Al$_{2}$NP (P3m1)
functional: PET-OMAD-S+D3(BJ) (machine-learned potential)
volume: 15 Å³ per atom

TaSbS$_{5}$ (I4mm)
functional: DFT-PBE
volume: 36 Å³ per atom

LiRuPb$_{2}$ (Fm$\bar{3}$m)
functional: SevenNet-l3i5 (machine-learned potential)
volume: 20 Å³ per atom

TaNbSe$_{5}$ (Pm)
functional: MACE-MPA-0 (machine-learned potential)
volume: 28 Å³ per atom